{"formula": "VBiS4", "sg": "P2/m", "xc": "PBE+D3(BJ)", "volume [Å³/atom]": 20.2}
{"formula": "Ga3AlN4", "sg": "P3m1", "xc": "GGA-PBEsol", "mean electron mass [m_e]": 0.20}
{"formula": "ordered Ti0.5Zr0.5N", "sg": "P-6m2", "xc": "PET-OMAD-S (machine-learned potential)", "volume [Å³/atom]": 10.5}
{"formula": "Mn6Fe3GeSi2", "sg": "P-3m1", "xc": "MACE-MPA-0 (machine-learned potential)", "bulk modulus [GPa]": 123}